According to PBEsol on HSE06 geometries, Si on Hf's site next to Ti on Hf's site in monoclinic HfO2 (space group P21/c) (charge +1, spin 1/2, about C1 symmetry, nucleus: Hf with 7 O at 2.01 to 2.35 Å, 2.35 Å from the atom with the most spin) (remark: a lower, rearranged state exists; the isotropic part lacks core polarization) has an isotropic component of the ¹⁷⁷Hf hyperfine tensor of -15.2 MHz and a dipolar ¹⁷⁷Hf hyperfine coupling constant T (A∥ = a$_{iso}$ + 2T) of -0.66 MHz.